Within r2SCAN, Sr2Cu4Ge3Si in P-4m2 is found to have an electron occupation of the 3p subshell per silicon atom of 3.2 and a mean energy of the filled silicon 3p states measured from the Fermi level of -3.10 eV.